Simulation summary

compound  system  functional  remark  result
NH2 overlayer on the Al/Cu-terminated θ-CuAl2(101) surface  periodic surface cell of 1.41 square nanometres  RPBE//rev-vdW-DF2  not checked against measurements  E_f per adsorbate at 0.7 nm⁻² (average, referenced to NH3(g) and H2(g)) -0.57 eV; E_f per adsorbate at 7.1 nm⁻² (average, referenced to NH3(g) and H2(g)) -0.33 eV
layer of O adatoms on the Al-terminated (10-11) surface of Ni2Al3  periodic surface cell of 1.21 square nanometres  rev-vdW-DF2  not checked against measurements; the surface itself rearranges; may be far too high, as forms that rebuild the surface were set aside  average formation energy per adsorbate with respect to O2 gas, 13.2 adsorbates/nm² -4.45 eV; average formation energy per adsorbate with respect to O2 gas, 15.7 adsorbates/nm² -4.30 eV